Q: What does r2SCAN on a learned potential's paths give for Cu migration by the interstitial mechanism in Cu2CdSiSe2S2 (space group C2) (charge: 1, path: the easiest that leads in all three directions)?
A: The 3D migration barrier is 0.31 eV.